Crystal & Symmetry & expt. & Theory & Result \\
\hline
manganese(II) chromate & Cmcm, orthorhombic & Mn0.5Cr0.5O2 (alloy, orthorhombically distorted rutile, CaCl2 type, Pnnm): saturation moment per atom 0.107 μB & r2SCAN+U & magnetization 0.77 T \\
Al2Ti3 & R-3m, rhombohedral & - & r2SCAN meta-GGA & magnetization 0.21 T; spin polarization at the Fermi level -34 % \\
C9H10EuNO12 & P-1, triclinic & - & r2SCAN+rVV10 & magnetization 0.21 T \\
FeMn2BaSi2O9 & C2, monoclinic & - & r2SCAN+U & magnetization 0.25 T \\